Task: estimate the HSE06 + one-dimensional multiphonon theory result for the carbon interstitial in baddeleyite (ZrO2) (net spin moment: 1 μB for charge +3, 0 μB for charge +2, metastable defect configuration for charge +2) (remark: one charge is never the lowest (negative U); other routes probably dominate; near or past the s-wave limit, so it only shows fast capture; such values missed their lab check badly, and real capture can be far faster).
Answer: direct multiphonon electron capture cross-section at 450 K, charge state +3 5.4e-15 cm²